First-principles data

Formula  Space group  Case  Theory  Single-grain lattice thermal conductivity κl (a axis, 100 nm grain) [W m-1 K-1]  Lattice thermal conductivity along the b axis within a single 100 nm grain [W m-1 K-1]  Grain-interior phonon thermal conductivity parallel to c at 100 nm grain size [W m-1 K-1]
monoclinic LiCrP₂O₇  P2₁, #4  absolute temperature 600 K  r2SCAN+U  2.6  2.2  2.2